amorphous SiO2 with 4.1 OH per nm², band of the O-H stretch of hydrogen-bonded OH bonded to Si (the higher in wavenumber of 2 such; one mode per cell) at the reacting site before the step O-H* + Si(nPr)(OMe)3 → O-Si(OMe)3* + C3H8, 1.5 nm² cell by DFT (PBEsol) (remark: not checked against measurements; one small patch, and a learned potential made the glass) → integrated IR absorption intensity per cell, polarised along the surface normal 12 km/mol